{"compound": "cassiterite (tin dioxide)", "system": "Fe-on-Sn substitution, defect conc. 1E20/cm3, q = +1, 3 unpaired e⁻, directional avg., excl. free-carrier scattering", "method": "PBEsol (partly with r²SCAN force constants) + T-matrix and Boltzmann transport", "remark": "the same calculation in r2SCAN missed its lab check on dopants that give free carriers; the defect's scattering is probably a little low; leaves out scattering by the defect's spin or reorientation; the change in the bonds probably reaches beyond the atoms calculated; sensitive to a small gap between the defect's levels", "lattice thermal conductivity at 300 K (free paths limited by boundaries to 20 nm) [W/(m K)]": 9.31, "lattice thermal conductivity at 300 K (free paths limited by boundaries to 100 nm) [W/(m K)]": 16.3, "lattice thermal conductivity at 300 K (free paths limited by boundaries to 1000 nm) [W/(m K)]": 24.6}
{"compound": "zinc-blende gallium antimonide", "space_group": "F-43m, #216", "system": "H-on-Sb substitution, defect charge -2, off-center H resembling an interstitial next to a vacancy, scattering by free carriers excluded, 1e20 defects per cm³", "method": "HSE06 (partly with r²SCAN force constants) + T-matrix and Boltzmann transport", "remark": "the same calculation in r2SCAN missed its lab check on dopants that give free carriers; the defect's scattering is probably a little low; from a small supercell, whose images affect the defect strongly; rough, as an atom is too loosely held to be harmonic", "lattice thermal conductivity at 300 K (with only the defect's force-constant change) [W/(m K)]": 8.75}
{"compound": "cubic gallium phosphide", "system": "Zr-on-Ga substitution, charge state +1, free-carrier scattering neglected, defect concentration 1 × 10²⁰ cm⁻³", "method": "r²SCAN + T-matrix and Boltzmann transport", "remark": "this method missed its lab check on dopants that give free carriers", "lattice thermal conductivity at 300 K (with only the defect's mass change) [W/(m K)]": 87.5}
{"compound": "zinc-blende gallium arsenide", "system": "Mo-on-Ga substitution, charge state -1, free-carrier scattering neglected, defect concentration 1 × 10²⁰ cm⁻³", "method": "HSE06 (partly with r²SCAN force constants) + T-matrix and Boltzmann transport", "remark": "the same calculation in r2SCAN missed its lab check on dopants that give free carriers; the defect's scattering is probably a little low; the change in the bonds probably reaches beyond the atoms calculated; from a small supercell, whose images affect the defect strongly", "lattice thermal conductivity at 300 K (with only the defect's force-constant change) [W/(m K)]": 38.9}
{"compound": "indium gallium zinc oxide", "space_group": "R3m, #160", "system": "Be-on-In substitution, ordered structure, charge state -1, off-center Be, free-carrier scattering neglected, directionally averaged", "method": "HSE06 (partly with r²SCAN force constants) + T-matrix and Boltzmann transport", "remark": "the same calculation in r2SCAN missed its lab check on dopants that give free carriers; the defect's scattering is probably a little low; the real, disordered material conducts heat much less well", "lattice thermal conductivity at 300 K (1e17 defects/cm³) [W/(m K)]": 25.4, "lattice thermal conductivity at 300 K (1e18 defects/cm³) [W/(m K)]": 25.3, "lattice thermal conductivity at 300 K (1e19 defects/cm³) [W/(m K)]": 24.7, "lattice thermal conductivity at 300 K (1e20 defects/cm³) [W/(m K)]": 20.9, "lattice thermal conductivity at 300 K (1e21 defects/cm³) [W/(m K)]": 12.0}
{"compound": "zinc-blende aluminum arsenide", "system": "B interstitial defect, charge state +1, free-carrier scattering neglected, defect concentration 1 × 10²⁰ cm⁻³", "method": "PBEsol (partly with r²SCAN force constants) + T-matrix and Boltzmann transport", "remark": "the same calculation in r2SCAN missed its lab check on dopants that give free carriers; the defect's scattering is probably a little low; from a small supercell, whose images affect the defect strongly; rough, as a distortion around the defect is nearly unstable; rough, as it relaxed to another structure than r2SCAN's; that move may be an artifact of one k-point", "lattice thermal conductivity at 300 K (free paths limited by boundaries to 20 nm) [W/(m K)]": 5.86, "lattice thermal conductivity at 300 K (free paths limited by boundaries to 100 nm) [W/(m K)]": 11.5, "lattice thermal conductivity at 300 K (free paths limited by boundaries to 1000 nm) [W/(m K)]": 19.1}
{"compound": "monoclinic HfO2", "space_group": "P21/c", "system": "interstitial H, charge +1, no free-carrier scattering, 1e20 defects/cm³, axes a < b < c", "method": "r²SCAN + T-matrix and Boltzmann transport", "remark": "this method missed its lab check on dopants that give free carriers; the defect's scattering is probably a little low; the host's anharmonic force constants fit less well than usual", "lattice thermal conductivity at 300 K (along a) [W/(m K)]": 12.6, "lattice thermal conductivity at 300 K (along b) [W/(m K)]": 14.0, "lattice thermal conductivity at 300 K (perpendicular to a and b) [W/(m K)]": 10.7}
{"compound": "cubic boron arsenide", "system": "Co-on-B substitution, 1 × 10^20 defects per cm^3, each with charge -1 and 3 unpaired electrons, no phonon scattering by free carriers", "method": "HSE06 (partly with r²SCAN force constants) + T-matrix and Boltzmann transport", "remark": "the same calculation in r2SCAN missed its lab check on dopants that give free carriers; leaves out scattering by the defect's spin or reorientation; from a small supercell, whose images affect the defect strongly", "lattice thermal conductivity at 300 K (with only the defect's mass change) [W/(m K)]": 324, "lattice thermal conductivity at 300 K (with only the defect's force-constant change) [W/(m K)]": 193}
{"compound": "corundum (alumina)", "system": "Pb-on-Al substitution, defect charge +1, conc. 1E20 cm-3, w/o free-carrier scattering, directional avg.", "method": "HSE06 (partly with r²SCAN force constants) + T-matrix and Boltzmann transport", "remark": "the same calculation in r2SCAN missed its lab check on dopants that give free carriers; the defect's scattering is probably a little low; may not be converged in the phonon mesh", "lattice thermal conductivity at 300 K (with only the defect's force-constant change) [W/(m K)]": 32.8}
{"compound": "cubic diamond (carbon)", "system": "W interstitial defect, with 1 × 10²⁰ cm⁻³ of charge-neutral defects", "method": "HSE06 (partly with r²SCAN force constants) + T-matrix and Boltzmann transport", "remark": "the same calculation in r2SCAN missed its lab check; from a small supercell, whose images affect the defect strongly", "lattice thermal conductivity at 300 K (with only the defect's force-constant change, as if it had no mass) [W/(m K)]": 827}
{"compound": "beta-silicon carbide", "system": "Gd-on-Si substitution, defects of charge -1, ignoring scattering from mobile carriers", "method": "HSE06 (partly with r²SCAN force constants) + T-matrix and Boltzmann transport", "remark": "the same calculation in r2SCAN missed its lab check on dopants that give free carriers; the defect's scattering is probably a little low; from a small supercell, whose images affect the defect strongly", "lattice thermal conductivity at 300 K (1e17 defects/cm³) [W/(m K)]": 536, "lattice thermal conductivity at 300 K (1e18 defects/cm³) [W/(m K)]": 507, "lattice thermal conductivity at 300 K (1e19 defects/cm³) [W/(m K)]": 388, "lattice thermal conductivity at 300 K (1e20 defects/cm³) [W/(m K)]": 172}
{"compound": "wurtzite aluminum nitride", "system": "Cl-on-N substitution, defect charge +2, conc. 1E20 cm-3, w/o free-carrier scattering, directional avg.", "method": "r²SCAN + T-matrix and Boltzmann transport", "remark": "this method missed its lab check on dopants that give free carriers", "lattice thermal conductivity at 300 K (with only the defect's mass change) [W/(m K)]": 271}